First-principles data

With DFT (r2SCAN), we obtain for Sn5Ca (Cmmm) a calculated bandgap of 0.00 eV.

Calculations on CrGaS3 (C2/c) with DFT (r2SCAN) yield an electron effective mass of 3.00 mₑ.

With r2SCAN+rVV10 shifted to the HSE06 gap, we obtain for SrZnPBr (R-3m) a real part of the refractive index at 589 nm with the electric field perpendicular to c of 2.73 and a c-axis refractive index at 589 nm of 2.50.

Calculations on Lu4NiGa12 (Im-3m) with DFT (r2SCAN) yield a color coordinate L* of 85, a CIE a* of -2, a color parameter b* of 0.00 and a colour coordinate C* (CIELAB) of 2.

With hybrid DFT (HSE06), we obtain for KBrF6 (R-3m) a calculated bandgap of 5.01 eV.

With DFT (r2SCAN), we obtain for Al7Au3Ca (R-3c) a volume-specific absorption cross-section σ_abs/V of a small sphere in H₂O (400–700 nm) of 11 μm²/μm³ and a volume-specific absorption cross-section σ_abs/V of a small sphere in H₂O (700–1350 nm) of 4.9 μm²/μm³.

With DFT (r2SCAN), we obtain for Al2Ni3Sc (P6/mmm) a real part of the dielectric constant at a wavelength of 633 nm of -5.3 and an imaginary part of the dielectric function at 633 nm of 13.

Calculations on Ni2Zr3Sc (Pmc21) with DFT (r2SCAN) yield a nearest-neighbour Zr–Ni distance of 2.54 Å and a nearest-neighbour Sc–Ni distance of 2.70 Å.